Calculated properties

Ti3GeN (space group Cmcm), neutral Ge-on-Ti antisite (15-fold site), 30-atom cell by DFT (PBEsol) -> electronic density of states near the Fermi level (within about 0.4 eV) 0.573 states/eV per atom
In3B2P2As3 (space group Cm), Si on the P site (Si_P) (3-fold site), site fraction 1/6 by r2SCAN meta-GGA -> electronic density of states near the Fermi level (within about 0.4 eV) 0.121 states/eV per atom
K2MgCoH6 (space group P-3), neutral native H interstitial (H_i), 30-atom simulation cell by HSEsol -> electronic density of states near the Fermi level (within about 0.4 eV) 0.160 states/eV per atom
alpha-TiPt, Zr on the Ti site (Zr_Ti), Zr doping level: 12.5% by TM -> electronic density of states near the Fermi level (within about 0.4 eV) 0.953 states/eV per atom
lacunar spinel Nb4GaS8, neutral O at an interstitial site (O_i), 26-atom simulation cell by DFT (PBEsol) -> electronic density of states near the Fermi level (within about 0.4 eV) 0.355 states/eV per atom
LaMnRuP2 (space group I-4m2), neutral P interstitial, 25-atom cell by HSE06 hybrid DFT -> electronic density of states near the Fermi level (within about 0.4 eV) 0.404 states/eV per atom
Ti3CoAl8 (space group P2/m), neutral Al vacancy (site 4 of 5), 24-atom cell by HISS -> electronic density of states near the Fermi level (within about 0.4 eV) 0.373 states/eV per atom
V3CrSe8 (space group R-3m) by r2SCAN meta-GGA -> electronic density of states near the Fermi level (within about 0.4 eV) 0.514 states/eV per atom, spin polarization near the Fermi level 75.18 %, maximum spin magnetic moment on a single atom 2.794 μB
Ta2MoZn (space group P4/mmm), In on the Zn site (In_Zn), site fraction 1/8 by r2SCAN+D3(BJ)-ATM+SOC -> electronic density of states near the Fermi level (within about 0.4 eV) 0.444 states/eV per atom
RuFeIr6 (space group P4/mmm) by DFT (PBEsol) -> electronic density of states near the Fermi level (within about 0.4 eV) 1.007 states/eV per atom, maximum spin magnetic moment on a single atom 2.219 μB
In3Te (space group R-3m), neutral H interstitial, 28-atom cell by HSE06 hybrid DFT -> electronic density of states near the Fermi level (within about 0.4 eV) 0.347 states/eV per atom
Mg5IrPd4 (space group P4/mmm), Cu on the Ir site (Cu_Ir), site fraction 1/4 by SOGGA -> electronic density of states near the Fermi level (within about 0.4 eV) 0.303 states/eV per atom